First-principles data

With PET-MAD-S 1.6 (machine-learned potential), we obtain for tetragonal Tl-2201 (uniaxial strain ∥ [110]: +3%) an E_strain of 4.782 meV atom⁻¹ and a uniaxial stress σ (positive in tension) of 3.133 GPa. With r2SCAN meta-GGA, we obtain for ordered Zr0.25Ti0.75Si2 in Amm2, orthorhombic a heat of formation of -0.6 eV/atom.